Simulation summary

TiN(111), with a full layer of O in the places of the next N, and H on one O in three, reaction O-H* + Ru(C6H6)(chd) → O-Ru(C6H6)(chd·H)* (Ru(C6H6)(chd) = (benzene)(1,3-cyclohexadiene)ruthenium), 0.93 nm² cell
functional: rev-vdW-DF2//r²SCAN+rVV10
remark: r2SCAN+rVV10 missed its lab check on barriers; a lower path may exist; the saddle may be that of another motion
activation barrier (from the adsorbed state): 1.53 eV
transition-state energy (relative to the separated reactants): 0.71 eV

amorphous HfO2 with 6.7×10¹⁴ OH/cm², reaction O-H* + SiMe2(nOct)(NMe2) → O-SiMe2(nOct)* + HNMe2 (SiMe2(nOct)(NMe2) = (dimethylamino)dimethyl(octyl)silane), supercell area of 2.39 nm²
functional: optB88-vdW//r²SCAN+rVV10
remark: r2SCAN+rVV10 missed its lab check on barriers; a lower path may exist; includes a rearrangement of the surface; one patch of a glass that a learned potential made
activation barrier (from the adsorbed state): 1.52 eV